Simulation summary

PBEsol ΔSCF on r2SCAN+rVV10 geometries run on pristine aluminum (111) substrate, O atom (bonded to 3 Al of the surface; one of 3 alike) of reacted O3 (split into 3 × O (on Al)), coverage = 0.91/nm2 (remark: not checked against measurements; other products may be lower) finished: O 1s binding energy shift relative to O bonded to O in gas-phase O3, after adding the work function of the adsorbate-free surface = -6.43 eV
PBEsol ΔSCF on HSE06 geometries run on amorphous HfO2 on amorphous SiO2, O atom (bonded to 2 Si at 1.71 to 1.77 Å and 1 Hf at 2.13 Å; 1.5 Å from the defect's centre; 0.7 Å into the amorphous SiO2 from the interface) at an O vacancy (charge +2; 0.3 Å into the amorphous HfO2 from the interface) in a stack (remark: atoms' shifts narrowly missed their lab check; one small model of the interface; includes a wider rearrangement of the stack; atoms move off their sites) finished: O 1s core-level shift (CLS) referenced to the same atom in the defect-free cell = 3.27 eV, O 1s binding-energy shift excluding final-state screening, vs. the same atom with no defect = 3.04 eV, O 1s ΔBE, final-state part (with defect minus without, same atom) = 0.23 eV
HSE06 ΔSCF on r2SCAN geometries run on amorphous InGaZnO4, O atom (neighbours Ga at 1.79 Å (which has 4 O), Ga at 1.80 Å (4 O); 2.88 Å from the defect) at an O vacancy holding one H (charge -1; as H on metal; the missing O was bonded to 1 In, 1 Ga and 1 Zn; nearest metals Zn at 2.0 Å, In at 2.1 Å, Ga at 2.2 Å, Ga at 2.6 Å and Ga at 2.9 Å) (remark: not checked against measurements; a learned potential made the glass; it may ionize in a larger cell; metals trap two of the electrons, and in HSE06 such forms are almost never as stable as charge +1; without the cell's charged background, about 0.2 eV higher per unit of positive charge) finished: ΔBE(O 1s) relative to the O mean in the defect-free film = -0.49 eV
HSE06 ΔSCF run on SiO2 on Si(111), O atom (bonded to 2 Si at 1.64 Å with an angle of 122°; 2.6 Å from the defect's centre; 2.6 Å into the amorphous SiO2 from the interface) at an O vacancy (charge 0; 2.2 Å into the amorphous SiO2 from the interface) in a stack (remark: atoms' shifts narrowly missed their lab check; one small model of the interface) finished: O 1s core-level shift with respect to the mean binding energy in the interior of a-SiO2 without the defect = -0.64 eV
HSE06 ΔSCF on r2SCAN geometries run on a-InGaO (In:Ga = 2:1), O atom (of a hydroxyl; neighbours In at 2.08 Å (which has 6 O), In at 2.18 Å (5 O); H at 0.995 Å; 1.0 Å from the defect) at interstitial H (charge -1; as a hydroxyl; nearest metals In at 2.5 Å, Ga at 2.5 Å, In at 2.6 Å, In at 2.6 Å and In at 2.9 Å) (remark: a learned potential made the glass; it may ionize in a larger cell; metals trap two of the electrons, and in HSE06 such forms are almost never as stable as charge +1; includes a lasting rearrangement of the glass; without the cell's charged background, about 0.2 eV higher per unit of positive charge) finished: ΔBE(O 1s) relative to the O mean in the defect-free film = 0.34 eV
r2SCAN ΔSCF on HSE06 geometries run on HfO2 on In-terminated InAs(001), O atom (bonded to 4 Hf at 2.07 to 2.53 Å; 5.2 Å into the amorphous HfO2 from the interface) in a stack (remark: atoms' shifts narrowly missed their lab check; one small model of the interface) finished: O 1s core-level shift with respect to the mean binding energy in the a-HfO2 interior = -0.42 eV
HSE06 ΔSCF run on HfO2 on the In-terminated InP(001) surface, O atom (bonded to 2 Hf at 2.02 to 2.27 Å and 1 In at 2.17 Å; 1.6 Å into the amorphous HfO2 from the interface) in a stack (remark: atoms' shifts narrowly missed their lab check; one small model of the interface) finished: O 1s core-level shift with respect to the mean binding energy in the a-HfO2 interior = -0.19 eV
LAK ΔSCF on r2SCAN geometries run on amorphous indium gallium zinc oxide with an atomic ratio of In:Ga:Zn = 10:1:1, O atom (of a hydroxyl; neighbours In at 2.11 Å (which has 6 O), In at 2.14 Å (6 O); H at 0.983 Å; 0.98 Å from the defect) at interstitial H (charge -1; as a hydroxyl; nearest metals In at 2.6 Å, Ga at 2.7 Å, In at 2.7 Å, In at 3.1 Å and Zn at 3.2 Å) (remark: a learned potential made the glass; metals trap two of the electrons, and in HSE06 such forms are almost never as stable as charge +1; includes a lasting rearrangement of the glass; without the cell's charged background, about 0.2 eV higher per unit of positive charge) finished: ΔBE(O 1s) relative to the O mean in the defect-free film = 2.03 eV
r2SCAN ΔSCF run on amorphous In-Ga-Zn oxide (In:Ga:Zn = 1:1:2), O atom (neighbours Ga at 1.88 Å (which has 5 O), In at 2.04 Å (5 O), In at 2.18 Å (4 O); 3.87 Å from the defect) at an O vacancy holding one H (charge -1; as H on metal; the missing O was bonded to 1 In, 1 Ga and 2 Zn; nearest metals In at 1.7 Å, In at 2.1 Å, Zn at 2.2 Å, Ga at 2.7 Å and Zn at 3.2 Å) (remark: not checked against measurements; a learned potential made the glass; metals trap two of the electrons, and in HSE06 such forms are almost never as stable as charge +1; includes a lasting rearrangement of the glass; without the cell's charged background, about 0.2 eV higher per unit of positive charge) finished: ΔBE(O 1s) relative to the O mean in the defect-free film = -0.46 eV
r2SCAN ΔSCF run on a-InZnO (In:Zn = 1:1), O atom (of a hydroxyl; neighbours Zn at 1.96 Å (which has 4 O), Zn at 2.03 Å (5 O), Zn at 2.07 Å (5 O); H at 1.017 Å; 1.02 Å from the defect) at interstitial H (charge +1; as a hydroxyl; nearest metals Zn at 2.2 Å, Zn at 2.4 Å, Zn at 2.5 Å, In at 2.6 Å and In at 2.7 Å) (remark: a learned potential made the glass; includes a lasting rearrangement of the glass; without the cell's charged background, about 0.2 eV higher per unit of positive charge) finished: ΔBE(O 1s) relative to the O mean in the defect-free film = 1.33 eV
HSE06 ΔSCF on r2SCAN geometries run on amorphous indium gallium zinc oxide with an atomic ratio of In:Ga:Zn = 1:3:2, O atom (neighbours Ga at 1.89 Å (which has 5 O), Zn at 1.97 Å (4 O), In at 2.02 Å (4 O); 3.06 Å from the defect) at an O vacancy holding two H (charge 0; as two H on metals; the missing O was bonded to 2 In, 1 Ga and 1 Zn; nearest metals In at 1.6 Å, Ga at 1.8 Å, Zn at 2.7 Å, In at 3.3 Å and Ga at 3.8 Å) (remark: not checked against measurements; a learned potential made the glass; the structure isn't a minimum in HSE06; includes a lasting rearrangement of the glass) finished: ΔBE(O 1s) relative to the O mean in the defect-free film = -0.43 eV
LAK ΔSCF on r2SCAN geometries run on a-GaZnO (Ga:Zn = 5:1), O atom (neighbours Ga at 1.84 Å (which has 4 O), Ga at 1.85 Å (4 O), Ga at 2.15 Å (5 O)), defect-free quenched configuration #1 (remark: not checked against measurements; a learned potential made the glass) finished: ΔBE(O 1s) relative to the O mean in the defect-free film = -0.24 eV